DFT results

crystal & space group & method & result \\
\hline
KAl$_{2}$Br$_{7}$ & P2$_{1}$/c & r2SCAN+rVV10 & theoretical energy band gap 4.8 eV \\
ordered EuI$_{0.5}$Br$_{1.5}$ & P6$_{3}$mc & r2SCAN+SOC & spin-only magnetisation 0.73 T \\
Zr$_{2}$Ag$_{2}$In & Cmmm & DFT-r2SCAN & nearest-neighbour Ag–Ag distance 2.74 Å; minimum Ag–In interatomic distance 2.86 Å; nearest-neighbour Zr–Zr distance 3.00 Å \\
Pd$_{8}$Sn$_{2}$Sb & C2/m & DFT-r2SCAN & interband ε$_{2}$ at 0.5 eV 62; interband ε$_{2}$ at 0.75 eV 38; interband ε$_{2}$ at 1 eV 29; interband ε$_{2}$ at 1.25 eV 19; interband ε$_{2}$ at 1.5 eV 15; interband ε$_{2}$ at 2 eV 13 \\